Calculated properties

ωB97M-V//ωB97X-D3(BJ) run on the gas-phase dissociation Cr(C2Me2)(CO)4⁻ → Cr(CO)4⁻ + MeC≡CMe, C2Me2: 2-butyne (remark: not checked against measurements) finished: E_diss at 0 K = 1.29 eV